## AgCa2 in C2/m
r²SCAN results
states at the Fermi level: 0.71 per eV per atom